First-principles data

rSCAN run on 2H-gallium arsenide(10-10), film thickness 6.9 Å (remark: doubtful: it includes the strain energy of another functional's geometry) finished: γ_surf = 0.6 J/m2 [expt.: GaAs (F-43m): surface energy = 0.76 J/m² ((110) face, fracture surface energy)]
GGA-PBEsol run on Hf₂Ta₃(1 0 0) in C2/m, film thickness 6.9 Å (remark: doubtful: it includes the strain energy of another functional's geometry) finished: γ_surf = 2.0 J/m2
GGA-PBE run on CrNbC₂(11-20) in P-6m2, film thickness 4.4 Å (remark: doubtful) finished: γ_surf = 2.7 J/m2
EAM (force field) run on AgAl in P-3m1, (10-10) surface, 10.3 Å film finished: γ_surf = 1.0 J/m2